Calculated properties

hydroxylated α-cristobalite SiO2(101) (single silanols, 4.9 OH/nm²), band of the Si-O stretch of OH bonded to Hf and Si (one mode per cell) at the reacting site before the step O-HfCl3* + iPrOH → O-HfCl2(OiPr)* + HCl (earlier: HfCl4 binds at O-H and loses Cl as HCl), 1.6 nm² supercell; r2SCAN+rVV10 (remark: not checked against measurements; less sure, as it couples to atoms that were held); infrared intensity I_⊥ (per cell, field perpendicular to the surface plane) 40 km/mol
bare W(110), band of the W-C stretch of CH bonded to two C and W (mixed with the symmetric W-C stretch of CH bonded to two C and two W; C-C stretch of CH bonded to two C and W; the lower in wavenumber of 2 such; one mode per cell) at the reacting site after the step RuCp2 → Ru(C5H5)* + C5H5*, 1.1 nm² cell; r2SCAN+rVV10 (remark: not checked against measurements; the product may have lower forms); infrared intensity I_⊥ (per cell, field perpendicular to the surface plane) 0.0 km/mol
Ru(0001) (clean), band of the C-O stretch of CO bonded to Ni and Ru (2 modes per cell) at the reacting site after the step Ni(CO)4 → Ni(CO)3* + CO*, 1.0 nm² supercell; rev-vdW-DF2 (remark: not checked against measurements; the product may have lower forms); infrared intensity I_⊥ (per cell, field perpendicular to the surface plane) 110 km/mol
bare Si(001)-2×1, band of the Ge-H stretch of GeH2 bonded to C and Si (the higher in wavenumber of 2 such; one mode per cell) at the reacting site after the step GeH3CH3(g) → GeH2CH3* + H* (at the two atoms of one dimer (bare Si and bare Si)), 2.4 nm² supercell; PBEsol (remark: not checked against measurements; the product may have lower forms; rough, from few k-points); total in-plane IR intensity per cell (both components added) 70 km/mol
hydroxylated α-Al2O3(0001), with 15.3 bridging OH per nm², band of the Al-O stretch of OH bonded to two Al (3 modes per cell) at the reacting site after the step O-H* + HfI4 → O-HfI3* + HI, 1.4 nm² cell; PBEsol (remark: not checked against measurements; the product may have lower forms; less sure, as it couples to atoms that were held; rough, from few k-points); total in-plane IR intensity per cell (both components added) 410 km/mol
amorphous InGaZnO4 with 6.9 OH per nm², band of the torsion of OH bonded to Ga (one mode per cell) at the reacting site before the step O-HfCl3* + H2O → O-HfCl2(OH)* + HCl (earlier: HfCl4 binds at O-H and loses Cl as HCl), 1.2 nm² cell; r2SCAN+rVV10 (remark: not checked against measurements; one small patch, and a learned potential made the glass; other bonds also changed, which the equation doesn't show); infrared intensity I_⊥ (per cell, field perpendicular to the surface plane) 9.1 km/mol
β-phase Si3N4 (0001) surface with areal densities of 6.0 NH2/nm² and 6.0 NH/nm², band of the antisymmetric Si-N stretch of NH bonded to two Si (one mode per cell) at the reacting site before the step N-H* + Si(nPr)Cl3 → N-Si(nPr)Cl2* + HCl, 1.5 nm² supercell; PBEsol (remark: not checked against measurements; less sure, as it couples to atoms that were held; rough, from few k-points); total in-plane IR intensity per cell (both components added) 540 km/mol
hydroxyl-terminated monoclinic HfO2(-111) with 2.3 terminal and 2.3 bridged OH per nm², band of the O-H stretch of hydrogen-bonded OH bonded to two Hf (one mode per cell) at the reacting site after the step O-H* + HfCp2Cl2 → O-Hf(C5H5)2Cl* + HCl, 1.3 nm² supercell; r2SCAN+rVV10 (remark: not checked against measurements; the product may have lower forms); infrared intensity I_⊥ (per cell, field perpendicular to the surface plane) 73 km/mol
bare Mo(110), band of the up-and-down vibration of H bonded to three Mo (mixed with the in-plane vibration of H bonded to three Mo; one mode per cell) at the reacting site after the step N2H4 → NHNH2* + H* (N2H4 dissociates at a bond to H), 1.1 nm² cell; r2SCAN+rVV10 (remark: not checked against measurements; the product may have lower forms); infrared intensity I_⊥ (per cell, field perpendicular to the surface plane) 0.7 km/mol
Ir(111) (clean), band of the scissor of CH2 bonded to C and Zn (one mode per cell) at the reacting site before the step ZnEt* → Zn* + Et* (earlier: ZnEt2 dissociates at its bond to Et), 1.0 nm² supercell; r2SCAN+rVV10 (remark: not checked against measurements; noisy force constants); infrared intensity I_⊥ (per cell, field perpendicular to the surface plane) 0.6 km/mol